Calculations on CaMg2N2 (P-3m1, no. 164) with HSE06 with spin-orbit coupling where it matters, averaged at 300 K, over all directions yield a mean hole mass in HSE06 of 1.00 mₑ.
With HSE06 with spin-orbit coupling where it matters, averaged at 300 K, over all directions, we obtain for AgAsO2 (Pbca, no. 61) (carriers: holes) a mean hole mass in HSE06 of 5.89 mₑ.
Calculations on perovskite PrRuO3 with HSE06 with spin-orbit coupling where it matters, averaged at 300 K, over all directions (remark: without spin-orbit coupling) yield a mean hole mass in HSE06 of 3.70 mₑ.
Calculations on Sr3GeO (Pnma, no. 62) with HSE06 with spin-orbit coupling where it matters, averaged at 300 K, over all directions yield a mean hole mass in HSE06 of 0.30 mₑ.
Calculations on Pb2HfZrO6 (R3, no. 146) (carriers: holes) with HSE06 with spin-orbit coupling where it matters, averaged at 300 K yield a mean hole mass in HSE06 of 0.90 mₑ.
With HSE06 with spin-orbit coupling where it matters, averaged at 300 K, over all directions, we obtain for AgMgInSe3 (Cm, no. 8) a mean hole mass in HSE06 of 0.73 mₑ.
Calculations on alpha-B2O3 with HSE06 with spin-orbit coupling where it matters, averaged at 300 K, over all directions yield a mean hole mass in HSE06 of 9.84 mₑ.
With HSE06 with spin-orbit coupling where it matters, averaged at 300 K, over all directions, we obtain for pre-perovskite PbTiO3 (carriers: holes) a mean hole mass in HSE06 of 1.08 mₑ.
With HSE06 with spin-orbit coupling where it matters, averaged at 300 K, over all directions, we obtain for InGa7N8 (Cm, no. 8) a mean hole mass in HSE06 of 1.63 mₑ.
Calculations on Zn2BeO3 (Cmc21) with HSE06 with spin-orbit coupling where it matters, averaged at 300 K, over all directions yield a mean hole mass in HSE06 of 1.90 mₑ.
With HSE06 with spin-orbit coupling where it matters, averaged at 300 K, over all directions, we obtain for Zn3WN4 (Pmn21) a mean hole mass in HSE06 of 1.34 mₑ.
With HSE06 with spin-orbit coupling where it matters, averaged at 300 K, over all directions, we obtain for Ca2LaRuO6 (Pc, no. 7) (remark: without spin-orbit coupling) a mean hole mass in HSE06 of 4.46 mₑ.